Compound & System & Method & Remark & Result \\
\hline
O-vacancy defect near the interface between Si$_{4}$O$_{5}$N$_{2}$ and Si(001) & 4.8 Å into the amorphous Si$_{4}$O$_{5}$N$_{2}$ from interface 2, site bonded to 2 Si, E$_{F}$ at the VBM of Si, vs. O$_{2}$ molecules & r2SCAN & one site in one model; the carrier is trapped on other atoms nearby; its rebonding leaves an atom further out short of a bond; not checked against measurements & formation energy of the defect with charge q = +1 6.63 eV \\
the reaction Hf(CH2)(CH3)* → Hf(CH3)* + CH2* on Si-terminated HfSi(210) (axes b < c < a) & - & r2SCAN+rVV10//rev-vdW-DF2 & the same calculation in rev-vdW-DF2 missed its lab check & energy barrier for the surface reaction from the adsorbed initial state 1.35 eV \\